formula, symmetry, system, functional, remark, surface energy [J/m2]
hexagonal WPdS2 (10-13), P6_3mc, -, r2SCAN+rVV10, perhaps lowered by a distortion, 1.07
Ti3As4Se2S4, P-3m1, "(0001) surface, another cut", DFT-r2SCAN, -, 0.05
rhombohedral RuSrS2 (10-14), R-3m, -, DFT-r2SCAN, -, 0.64
C15 Os2La (110), -, -, DFT-PBE, -, 1.52
triclinic TiCrO5 (001), P-1, no spin, r2SCAN+rVV10, -, 0.20
K2ZnO2, Ibam, (011) surface, r2SCAN+rVV10, perhaps lowered by a distortion, 0.64
B2 BePd (100), Pm-3m, -, DFT-PBE, -, 1.78
cubic Ga2PtLi (111), Fm-3m, another cut, DFT-PBE, -, 0.80
triclinic WMgO3 (01-1), P-1, -, DFT-r2SCAN, -, 1.78
orthorhombic AuBa2Ge (001), Amm2, -, DFT-PBE, -, 0.29
CsNb2S4, Pmm2, "(010) surface, another cut", DFT-r2SCAN, -, 0.62
monoclinic ThP2 (201), P2_1/m, -, r2SCAN+rVV10, -, 1.13